Compound & Symmetry & System & Functional & Result \\
\hline
tetragonal BaIr2As2 & #139 & - & PET-OMat-S (machine-learned potential) & volume 22 Å³ per atom \\
tetragonal Hf3ZrC2N2 & #99 & on the lattice of Hf3TiC2N2 & r2SCAN meta-GGA & phonon-limited resistivity at 300 K 12 μΩ cm \\